compound; symmetry; case; functional; remark; result
Sn₂Si₂CGe₃; Amm2, orthorhombic; at 4 GPa; HSE; without LO-TO splitting; highest phonon wavenumber at q = 0 (without LO–TO splitting) 566 cm^-1
Cs₂Ta₂TeSSe₄; P1, triclinic; on the lattice of Cs2V2TeSSe4; r²SCAN; -; theoretical E_g 0.00 eV
c-BP; -; +2% uniaxial strain along [110]; PET-MAD-S 1.6 (machine-learned potential); -; "strain energy E_s 5.336 meV per atom; stress along the uniaxial loading direction (positive for tension) 7.131 GPa"
Ga₆Si₅; R-3c, rhombohedral; -; r²SCAN; -; hole effective mass (harmonic mean over directions) 0.203 m_e
HfTi₂Li₃; P4/mmm, tetragonal; -; DFT-LDA; -; "electronic DOS in a window of about ±0.2 eV centered on the Fermi energy 1.339 states/eV per atom; largest local spin magnetic moment μ_spin 0.000 Bohr magnetons"
CaScPt₂Ga₂; P-3m1, trigonal; -; PET-MAD-S 1.6 (machine-learned potential); -; "G_Hill 31.18 GPa; Young's modulus (Voigt–Reuss–Hill average) 82.87 GPa; stiffness matrix element C11 177.6 GPa; stiffness matrix element C12 99.57 GPa; stiffness matrix element C13 49.45 GPa; stiffness matrix element C33 75.36 GPa"
SbSAt; P2₁/m, monoclinic; -; HSE03; -; atomic volume 38.4 A^3/atom
TiTa₃Nb₂C₃; P3m1, trigonal; -; WC; -; electronic DOS in a window of about ±0.2 eV centered on the Fermi energy 0.537 states/eV per atom
HfNiCuIn; F-43m, cubic; -3% biaxial strain in the (001) plane; HSE; -; theoretical E_g 0.00 eV
ordered LaAl₀.₂₅Ga₀.₇₅; Cm, monoclinic; -; r²SCAN; without LO-TO splitting; highest phonon wavenumber at q = 0 (without LO–TO splitting) 271 cm^-1
SrCaNi₂Ag₂Si₄; C222, orthorhombic; -; HISS; -; theoretical E_g 0.00 eV
ScAlSn; I4/mmm, tetragonal; -; PET-OMat-S (machine-learned potential); -; atomic volume 21.3 A^3/atom
LaTlSe₂; P6₃/mmc, hexagonal; -; SCAN; -; formation enthalpy -1.61 eV atom⁻¹
Zn₂In₃AlO₈; R-3m, rhombohedral; -; PET-OMAD-S (machine-learned potential); without LO-TO splitting; highest phonon wavenumber at q = 0 (without LO–TO splitting) 612 cm^-1
Mo₂Fe; P-3m1, trigonal; at 2.5 GPa; GGA-PBEsol; -; lowest Γ-point phonon frequency excluding acoustic modes (imaginary reported as negative) 135.9 cm^-1
Mn₂AlSi; P4/mmm, tetragonal; -; AM05; -; magnetic moment 0.63 μB per atom
ZnNiCu; Imma; on the lattice of MgNiCu; r2SCAN+rVV10; -; electronic DOS in a window of about ±0.2 eV centered on the Fermi energy 0.628 states/eV per atom
HgZn₃S₃Te; P3m1, trigonal; -; HSE; -; atomic volume 23.6 A^3/atom
Ni₂Ga₂Al; P-3m1, trigonal; +0.5% biaxial strain in the (0001) plane; GGA-PBEsol; -; atomic volume 13.5 A^3/atom
NaLi2N9; C2/m; -; optPBE-vdW; -; formation enthalpy -0.21 eV atom⁻¹
chalcostibite CuSbS₂; Pnma, orthorhombic; +3.6% uniaxial strain along [100], other dimensions held; r2SCAN+D3(BJ); -; "strain energy E_s 9.075 meV per atom; stress along the uniaxial loading direction (positive for tension) 3.831 GPa"
IrRuO₄; Cmmm, orthorhombic; 1 + 1 superlattice; r2SCAN+D3(BJ); -; "electronic DOS in a window of about ±0.4 eV centered on the Fermi energy 0.451 states/eV per atom; direction-averaged Drude plasma frequency 3.484 eV; orientation-averaged ρλ product 13.88 10⁻¹⁶ Ω m²"
Mg₄HgZnO₆; P-3m1, trigonal; -; vdW-DF3-opt2; -; electron effective mass m* 0.40 m_e
HfNi₂Si₂; I4/mmm, tetragonal; -; GGA-PBEsol; -; "electronic DOS in a window of about ±0.2 eV centered on the Fermi energy 0.528 states/eV per atom; direction-averaged Drude plasma frequency 5.385 eV; in-plane Drude plasma frequency 4.690 eV; ω_p ∥ c 6.556 eV; orientation-averaged ρλ product 9.669 10⁻¹⁶ Ω m²; ab-plane ρ × λ 11.80 10⁻¹⁶ Ω m²"